Computed values

## orthorhombic SnAl3Y2 (Pmm2, no. 25)
r2SCAN results
width of the photon-energy range with hyperbolic dispersion: 0.00 eV
avg. Im ε_inter for λ from 800 to 2500 nm: 16

## tetragonal Ni2ZrHf2 (P4/mbm, no. 127)
r2SCAN results
width of the photon-energy range with hyperbolic dispersion: 0.00 eV
avg. Im ε_inter for λ from 800 to 2500 nm: 56

## orthorhombic PtMn2BiO8 (Cmmm, no. 65)
r²SCAN+U results
width of the photon-energy range with hyperbolic dispersion: 0.00 eV
avg. Im ε_inter for λ from 800 to 2500 nm: 5.1

## tetragonal InIrSr2C (P4/mmm, no. 123)
r2SCAN results
width of the photon-energy range with hyperbolic dispersion: 0.00 eV
avg. Im ε_inter for λ from 800 to 2500 nm: 23

## orthorhombic ZnAuZrHf (Amm2, no. 38)
r2SCAN results
width of the photon-energy range with hyperbolic dispersion: 0.00 eV
avg. Im ε_inter for λ from 800 to 2500 nm: 35

## orthorhombic Mo2WV6 (Fmmm, no. 69)
r2SCAN results
width of the photon-energy range with hyperbolic dispersion: 0.00 eV
avg. Im ε_inter for λ from 800 to 2500 nm: 31

## orthorhombic Ni2SiP (Pmmn, no. 59)
r2SCAN results
width of the photon-energy range with hyperbolic dispersion: 0.00 eV
avg. Im ε_inter for λ from 800 to 2500 nm: 24

## orthorhombic ZnNi3Y4 (Pmm2, no. 25)
r2SCAN results
width of the photon-energy range with hyperbolic dispersion: 0.00 eV
avg. Im ε_inter for λ from 800 to 2500 nm: 41

## tetragonal Zn8Ir4Y (I4/mmm, no. 139)
r2SCAN results
width of the photon-energy range with hyperbolic dispersion: 0.00 eV
avg. Im ε_inter for λ from 800 to 2500 nm: 32

## tetragonal Au3CuCa2Ge4 (P-4m2, no. 115)
r2SCAN results
width of the photon-energy range with hyperbolic dispersion: 0.00 eV
avg. Im ε_inter for λ from 800 to 2500 nm: 31

## orthorhombic CoTa5 (Cmmm, no. 65)
r2SCAN results
width of the photon-energy range with hyperbolic dispersion: 0.00 eV
avg. Im ε_inter for λ from 800 to 2500 nm: 45

## tetragonal Ni15TiGe4 (P4/mmm, no. 123)
r2SCAN results
width of the photon-energy range with hyperbolic dispersion: 0.00 eV
avg. Im ε_inter for λ from 800 to 2500 nm: 59

## tetragonal ZnAuScCa (P4mm, no. 99)
r2SCAN results
width of the photon-energy range with hyperbolic dispersion: 0.00 eV
avg. Im ε_inter for λ from 800 to 2500 nm: 29

## hexagonal Pt3Lu5 (P63/mcm, no. 193)
r2SCAN results
width of the photon-energy range with hyperbolic dispersion: 0.00 eV
avg. Im ε_inter for λ from 800 to 2500 nm: 42

## monoclinic AlAu3Ca3 (C2/m, no. 12)
r2SCAN results
width of the photon-energy range with hyperbolic dispersion: 0.00 eV
avg. Im ε_inter for λ from 800 to 2500 nm: 40

## monoclinic Sn6P2TeSe3 (C2/m, no. 12)
r²SCAN+rVV10 results
width of the photon-energy range with hyperbolic dispersion: 0.00 eV
avg. Im ε_inter for λ from 800 to 2500 nm: 8.8

## tetragonal Pt2LuSi2 (I4/mmm, no. 139)
r2SCAN results
width of the photon-energy range with hyperbolic dispersion: 0.00 eV
avg. Im ε_inter for λ from 800 to 2500 nm: 29

## tetragonal Au2ZrMg (P4/mmm, no. 123)
r2SCAN results
width of the photon-energy range with hyperbolic dispersion: 0.00 eV
avg. Im ε_inter for λ from 800 to 2500 nm: 28

## tetragonal AgPd4Ca5 (P4/mmm, no. 123)
r2SCAN results
width of the photon-energy range with hyperbolic dispersion: 0.00 eV
avg. Im ε_inter for λ from 800 to 2500 nm: 41

## orthorhombic Au3AgMg2Y3 (Amm2, no. 38)
r2SCAN results
width of the photon-energy range with hyperbolic dispersion: 0.00 eV
avg. Im ε_inter for λ from 800 to 2500 nm: 37

## Sc8RhPd2 (C2/m)
r2SCAN results
width of the photon-energy range with hyperbolic dispersion: 0.00 eV
avg. Im ε_inter for λ from 800 to 2500 nm: 33

## monoclinic In2Mg4Ba3 (C2/m, no. 12)
r2SCAN results
width of the photon-energy range with hyperbolic dispersion: 0.00 eV
avg. Im ε_inter for λ from 800 to 2500 nm: 34

## rhombohedral PtCo3Sc2 (R-3m, no. 166)
r2SCAN results
width of the photon-energy range with hyperbolic dispersion: 0.00 eV
avg. Im ε_inter for λ from 800 to 2500 nm: 45

## trigonal In2Zn2SrBa (P-3m1, no. 164)
r2SCAN results
width of the photon-energy range with hyperbolic dispersion: 0.00 eV
avg. Im ε_inter for λ from 800 to 2500 nm: 29

## tetragonal In5Cu (I4/mcm, no. 140)
r2SCAN results
width of the photon-energy range with hyperbolic dispersion: 0.00 eV
avg. Im ε_inter for λ from 800 to 2500 nm: 96

## hexagonal InPt2La (P63/mmc, no. 194)
r2SCAN results
width of the photon-energy range with hyperbolic dispersion: 0.00 eV
avg. Im ε_inter for λ from 800 to 2500 nm: 36

## rhombohedral Bi (R-3m)
r²SCAN+rVV10 results
width of the photon-energy range with hyperbolic dispersion: 0.00 eV
avg. Im ε_inter for λ from 800 to 2500 nm: 69

## triclinic Nb2TaTi4 (P-1, no. 2)
r2SCAN results
width of the photon-energy range with hyperbolic dispersion: 0.00 eV
avg. Im ε_inter for λ from 800 to 2500 nm: 58

## tetragonal SnZn4Au2 (P42/mnm, no. 136)
r2SCAN results
width of the photon-energy range with hyperbolic dispersion: 0.00 eV
avg. Im ε_inter for λ from 800 to 2500 nm: 83

## CaCu5-type Ni5Th
r2SCAN results
width of the photon-energy range with hyperbolic dispersion: 0.00 eV
avg. Im ε_inter for λ from 800 to 2500 nm: 48

## monoclinic Sn4AuAg (P2/m, no. 10)
r2SCAN results
width of the photon-energy range with hyperbolic dispersion: 0.00 eV
avg. Im ε_inter for λ from 800 to 2500 nm: 48

## orthorhombic Nb3AsN (Cmcm, no. 63)
r2SCAN results
width of the photon-energy range with hyperbolic dispersion: 0.00 eV
avg. Im ε_inter for λ from 800 to 2500 nm: 52